Compound; Symmetry; Method; Average volume per atom [Å3/atom]
hexagonal CoIn6Bi2 intermetallic; No. 189; r²SCAN+rVV10; 25.1